Q: What does binary-encounter-Bethe (BEB) theory on G0W0 levels//ωB97X-D3(BJ) give for gaseous HfCl2(NH3) (name: amminedichlorohafnium) (remark: not checked against measurements; spin-contaminated)?
A: The total ionization cross section at an incident electron energy of 50 eV is 16.2 Å², the total ionization cross section at an incident electron energy of 70 eV is 16.4 Å², the total ionization cross section at an incident electron energy of 100 eV is 15.4 Å², the total ionization cross section at an incident electron energy of 200 eV is 11.7 Å², the total ionization cross section at an incident electron energy of 500 eV is 6.69 Å² and the total ionization cross section at an incident electron energy of 1000 eV is 4.00 Å².

Q: What does binary-encounter-Bethe (BEB) theory on G0W0 levels//ωB97X-D3(BJ) give for gaseous TiMe (name: methyltitanium) (remark: not checked against measurements)?
A: The total ionization cross section at an incident electron energy of 50 eV is 9.07 Å², the total ionization cross section at an incident electron energy of 70 eV is 9.16 Å², the total ionization cross section at an incident electron energy of 100 eV is 8.68 Å², the total ionization cross section at an incident electron energy of 200 eV is 6.74 Å², the total ionization cross section at an incident electron energy of 500 eV is 3.93 Å² and the total ionization cross section at an incident electron energy of 1000 eV is 2.38 Å².